Calculations on Ti(OiPr)4 adsorbed on TiN(111), with a full layer of NH in the places of the next N (intact molecule, surface coverage 0.68 nm^-2) with rev-vdW-DF2 (remark: not checked against measurements; an idealized termination) yield a binding energy to the surface (negative if bound) of -0.97 eV.

With ωB97M-V//ωB97X-D3(BJ), we obtain for dissociative electron capture by gaseous CF₃CF₂CH₃ to form atomic fluorine and CH₃CF₂CF₂⁻ (a loose cluster of fragments) (parent molecule: 1,1,1,2,2-pentafluoropropane) (remark: not checked against measurements) a thermodynamic threshold (T = 0 K) of 3.89 eV.

With ωB97X-D3(BJ), we obtain for gaseous BOI⁺ (doublet, cation of: iodooxoboron) a distance between the boron and oxygen atoms of 1.196 Å, a distance between the boron and iodine atoms of 2.076 Å and an I-B-O bond angle of 180 °.

Calculations on a rearranged model of F-containing a-SiO₂ with HF adsorbed at an areal density of 4.1 nm⁻² (surface area of 1.45 nm² per cell) with r2SCAN+rVV10 (remark: a rebuilt layer, which a real surface needn't reach; one patch of a glass that a learned potential made) yield a broken back-bond count per simulation cell of 6.

Calculations on S substituting for Si at the metastable form of the coincidence interface of C54 TiSi2(001) with N-terminated wurtzite AlN(000-1) (substituting for Si 3.2 Å from the interface plane, one solute atom per 0.79 nm², matched at 4:9 surface cells, rotated by 0.1°, AlN strained by 2.5% and 1.9%, with a the shortest axis and c the longest) with DFT-r2SCAN (remark: not checked against measurements; an idealized interface, with no sites tried inside the AlN; the clean interface may be only metastable) yield an impurity segregation energy with respect to a substitutional lattice site in bulk TiSi₂ (negative if bound) of -0.56 eV.

Calculations on Zr substituting for Ru in amorphous Ru₅₀Ta₅₀ (mean of the per-site values) with DFT-r2SCAN (remark: not checked against measurements; a learned potential made the glass; only 2 sites gave a value) yield a substitutional energy with respect to bulk zirconium and bulk ruthenium of 0.77 eV.

With DFT-r2SCAN, we obtain for an O atom (bonded to 1 In, 1 Ga and 1 Zn; 3.22 Å from the defect) at an O vacancy holding one H (charge -1; as H on metal; the missing O was bonded to 1 In, 1 Ga and 1 Zn; nearest metals Zn at 1.8 Å, In at 2.4 Å, Ga at 2.8 Å, In at 2.9 Å and Zn at 3.0 Å) in low-density non-crystalline InGaZnO₄ (mass density 5.53 g/cm³) (remark: such values missed their lab check; a learned potential made the glass; metals trap two of the electrons, and in HSE06 such forms are almost never as stable as charge +1; includes a lasting rearrangement of the glass) an oxygen-17 quadrupolar coupling C_Q of 6.03 MHz and an EFG asymmetry parameter η of 0.48.

Calculations on an O atom (bonded to 2 In, 1 Ga and 1 Zn; 2.80 Å from the defect) at an O vacancy (charge 0; the missing O was bonded to 2 In, 1 Ga and 1 Zn; nearest metals Zn at 1.8 Å, In at 1.8 Å, Ga at 2.3 Å, In at 2.6 Å and Zn at 3.3 Å) in amorphous In-Ga-Zn oxide (In:Ga:Zn = 1:3:6) with HSE06 on r2SCAN geometries (remark: such values missed their lab check; a learned potential made the glass; it may ionize in a larger cell; the sign means little, as η is near 1) yield an oxygen-17 quadrupolar coupling C_Q of 2.00 MHz.

Calculations on the In–Fe complex (In_{Si}–Feᵢ) in diamond cubic silicon (#227) (charge 0, spin 3/2, about C2v symmetry, nucleus: Si with 4 Si at 2.35 to 2.36 Å, 5.95 Å from the atom with the most spin, mean of 2 alike) with DFT-HSE06 (remark: the isotropic part lacks core polarization) yield a ²⁹Si isotropic hyperfine coupling constant of -3.53 MHz and an A_dip(²⁹Si) (A∥ = A_iso + 2A_dip) of -0.39 MHz.

Calculations on Ag on the Nb site (Ag_{Nb}) in Nb₂N (diniobium nitride) (#162) with DFT-r2SCAN yield a q_Bader(Ag) of -0.26 e, a local magnetic moment on Ag of 0.0 μ_B, an Ω_rel of 2.2 Å3, a nearest Ag–N separation of 2.35 Å and a nearest Ag–Nb separation of 2.87 Å.

Calculations on scission of surface-bound Al(CH₃)₂ into surface-bound Al(CH₃) and CH₃ on the Al/Ir termination of IrAl(110) with RPBE//rev-vdW-DF2 (remark: this method puts whole depositions too far uphill) yield a ΔE_rxn (species adsorbed separately) of -0.46 eV.

Calculations on the reaction O-H* + Ru(chd)(CO)3 → O-Ru(CO)3(chd·H)* (Ru(chd)(CO)3 = tricarbonyl(1,3-cyclohexadiene)ruthenium) on Cu₂O(100) with a bridging OH density of 5.6 nm⁻², as a model of the native oxide on Cu (supercell area 1.43 nm², p_gas = 10 Pa) with transition-state theory on r2SCAN+rVV10 (remark: this method missed its lab check on sticking probabilities; a lower path may exist; with estimated vibrations) yield a log10(ν / s⁻¹) of the reaction out of the adsorbed state at 250 °C of 12.1 and a log10 k_fwd (k_fwd in s⁻¹, adsorbed reactant) at 250 °C of -1.1.

Calculations on CHCHC(O)CHCHC_ads on molybdenum (110) with RPBE//rev-vdW-DF2 (remark: the same calculation in rev-vdW-DF2 missed its lab check) yield a ΔE_f (vs. CH₄(g), H₂O(g), H₂(g)) of 6.31 eV.

With DFT-r2SCAN, we obtain for C49 TiSi2(001) with a flat, clean surface ((1×1) surface cell) (remark: not checked against measurements) a fraction of electrons undergoing interband reflection of 0.08.

With r2SCAN + Boltzmann transport with a constant mean free path, we obtain for half-Heusler LiInSn (F-43m) (r2SCAN structure) (remark: not checked against measurements; its Fermi surface is small, so slight doping could change this greatly) an orbital MR (B ⊥ I, Bλ = 100 T nm, three-axis average) of 9.5 %, an orbital MR (B ⊥ I, Bλ = 1000 T nm, three-axis average) of 370 %, a longitudinal orbital MR ratio [ρ(B) − ρ(0)]/ρ(0) at Bℓ = 100 T nm, three-axis mean of 7.9 % and a longitudinal orbital MR ratio [ρ(B) − ρ(0)]/ρ(0) at Bℓ = 1000 T nm, three-axis mean of 150 %.

Calculations on ordered Sn-for-Ge substitution (1 per 2 Ge sites) in Ge (germanium) (#227) (charge-neutral GeSn cell with F-43m symmetry, under [111] uniaxial tensile stress, remaining stresses zero) with DFT-r2SCAN yield an elastic strain energy per atom under a tensile strain of 15% of 166.2 meV/atom, an elastic strain energy per atom under a tensile strain of 17.5% of 212.9 meV/atom, an elastic strain energy per atom under a tensile strain of 20% of 259.9 meV/atom and an elastic strain energy per atom under a tensile strain of 22.5% of 306.0 meV/atom.

Calculations on an O atom (bonded to 2 In and 2 Zn at 1.98 to 2.24 Å) in amorphous oxide with a metal composition of In:Ga:Zn = 1:1:2 (melt-quench model no. 6, without defects) with LAK on r2SCAN geometries (remark: such values missed their lab check; a learned potential made the glass) yield an oxygen-17 quadrupolar coupling C_Q of 3.55 MHz.

With HSE06-D3//r2SCAN+rVV10, we obtain for 1,2,4-triazole adsorbed on β-Si3N4(0001) with 6.0 NH2 and 6.0 NH per nm² (intact molecule, surface coverage 0.67 nm^-2) (remark: not checked against measurements) a binding energy to the surface (negative if bound) of -0.73 eV.

With ωB97M-V//PBE0-D3(BJ), we obtain for the gas-phase reaction Ga(OEt) → GaH + MeCHO (remark: not checked against measurements) a ΔrH(298 K) of 189.4 kJ mol⁻¹, a Δ_rG (298 K, 1 bar) of 148 kJ mol⁻¹, a Δ_rG (500 K, 1 bar) of 118 kJ mol⁻¹ and a Δ_rG (700 K, 1 bar) of 87 kJ mol⁻¹.

Calculations on the vacancy–H complex (V_{Al}–Hᵢ) in wurtzite aluminum nitride (charge +1, spin 3/2, about Cs symmetry, nucleus: Al with 4 N at 1.87 to 1.90 Å, 1.9 Å from the atom with the most spin, mean of 2 alike) with DD-PBE0 on HSE06 geometries (remark: a state with opposed spins is lower; the ground state is unsure; the isotropic part lacks core polarization) yield a ²⁷Al Fermi contact coupling A_iso of -8.55 MHz and a ²⁷Al anisotropic hyperfine constant b (A∥ = a + 2b) of 0.44 MHz.

Calculations on P on the As site (P_{As}) in zinc-blende boron arsenide with r2SCAN with HSE06 band edges yield an only thermodynamically stable charge state of 0.00 e.

With a collision-limit estimate on r2SCAN-D4//PBE0-D3(BJ), we obtain for the gas-phase reaction [Ti(NH2)4]2 → 2 Ti(NH2)4 (remark: not checked against measurements; at the collision or kT/h limit) a common logarithm of an upper bound on the high-pressure-limit rate constant in s⁻¹ at 400 °C of 13.1.

Calculations on an O atom (of a hydroxyl; neighbours Ga at 1.91 Å (which has 4 O), Zn at 2.02 Å (4 O), Zn at 2.21 Å (4 O); H at 1.015 Å; 1.01 Å from the defect) at interstitial H (charge -1; as a hydroxyl; nearest metals Zn at 2.2 Å, Ga at 2.3 Å, Zn at 2.5 Å, Zn at 2.6 Å and Zn at 2.7 Å) in amorphous gallium-zinc oxide (1:5 Ga:Zn) with r2SCAN ΔSCF (remark: a learned potential made the glass; metals trap two of the electrons, and in HSE06 such forms are almost never as stable as charge +1; includes a lasting rearrangement of the glass; without the cell's charged background, about 0.2 eV higher per unit of positive charge) yield a ΔBE(O 1s) relative to the O mean in the defect-free film of 1.15 eV.

With scalar-relativistic PBE0, we obtain for an isolated neutral Cr–Re atom pair (lowest-lying state found, measured from the free-atom dissociation limit) (remark: not checked against measurements; lacks spin-orbit coupling, which matters here) an E_int at R = 1 Å of 124.5 eV, an E_int at R = 1.1 Å of 72.18 eV, an E_int at R = 1.2 Å of 41.22 eV, an E_int at R = 1.3 Å of 22.77 eV, an E_int at R = 1.4 Å of 12.14 eV and an E_int at R = 1.5 Å of 6.096 eV.

Calculations on an O atom (bonded to 3 In at 2.03 to 2.12 Å) in amorphous oxide with a metal composition of In:Ga:Zn = 3:1:2 (melt-quench model no. 3, without defects) with HSE06 on r2SCAN geometries (remark: such values missed their lab check; a learned potential made the glass) yield an oxygen-17 quadrupolar coupling C_Q of 6.40 MHz.

Calculations on c-CCH(O)CH₂CH₂CCHCH₂CH₂/Ru(0001) with RPBE//rev-vdW-DF2 (remark: the same calculation in rev-vdW-DF2 missed its lab check) yield a ΔE_f (vs. H₂O(g), CH₄(g), H₂(g)) of 10.37 eV.

With ωB97X-D3(BJ), we obtain for the transition structure for MoO(SiH₃)(OH)Br₂ formation by gas-phase addition of SiH₄ to MoO₂Br₂ (S = 0 pathway) an imag. freq. (abs. value) of 1491 cm^-1, a d(Mo–H) of the additional bond between the reactants of 1.84 Å, a MBO of the extra Mo–H bond between the two reactants of 0.25 and a Hirshfeld charge of the first reactant fragment of -0.12 e.

With DFT-r2SCAN, we obtain for a freestanding 0.84-nm-thick (001)-oriented thin film of NiSi (nickel monosilicide) (#62) (12-atomic-layer slab, Si-terminated on both sides, unrelaxed spacing of 0.59 Å to the subsurface Ni layer, ordered H adlayer of 5.9 atoms/nm² on the top surface) (remark: this method missed its lab check on elements' work functions) a (Φ_top + Φ_bottom)/2 of 4.70 eV.

With TASK on r2SCAN+rVV10 geometries, we obtain for 2H-MoSe₂ (space group P63/mmc) with As replacing 1% of the Se atoms (3.2×10²⁰ cm⁻³) (bulk layered material, ordered neutral dopants, lattice constants fixed at pristine r2SCAN+rVV10 values, SOC neglected) (remark: the same calculation in HSE06 missed its lab check) a calculated band gap change of the undoped host at the same hole concentration in a jellium background of 0.003 eV, an optical effective mass m*_opt of the dopant-free host with as many holes and a uniform neutralizing background of 0.911 m₀ and an unscreened plasmon energy of the undoped host at matched hole density in a homogeneous neutralizing background of 0.699 eV.

Calculations on an O atom (bonded to 2 In and 1 Ga; 3.11 Å from the defect) at interstitial H (charge -1; as a hydroxyl; nearest metals In at 2.7 Å, In at 2.7 Å, Ga at 2.9 Å, In at 3.0 Å and In at 3.0 Å) in amorphous indium-gallium oxide (1:1 In:Ga) with HSE06 on r2SCAN geometries (remark: such values missed their lab check; a learned potential made the glass; metals trap two of the electrons, and in HSE06 such forms are almost never as stable as charge +1) yield an oxygen-17 quadrupolar coupling C_Q of 5.38 MHz.

With PBEsol on HSE06 geometries, we obtain for Fe on Al's site in alpha-Al2O3 (R-3c) (charge +1, spin 1, about C1 symmetry, nucleus: O with 3 Al at 1.88 to 2.01 Å and 1 Fe at 1.92 Å, 1.92 Å from the atom with the most spin) an isotropic ¹⁷O HFCC of -0.82 MHz, an anisotropic part b of the ¹⁷O hyperfine interaction (A∥ = a_iso + 2b) of 2.49 MHz, an oxygen-17 quadrupole coupling constant (QCC) of -3.78 MHz and a net unpaired spin inside the atomic Voronoi polyhedron of -0.004 electrons.

With r2SCAN with spin–orbit coupling + Boltzmann transport with a constant mean free path, we obtain for α-Al₃Y (r2SCAN-optimized geometry) (remark: the same calculation in r2SCAN missed its lab check; so anisotropic that a polycrystal's value can lie far from the mean) a n_H(295 K) from the magnitude of the mean Hall coefficient of 3.65 ×10²² cm⁻³ and a Hall mobility at 295 K normalized to a 1 nm mean free path of 0.950 cm²/Vs.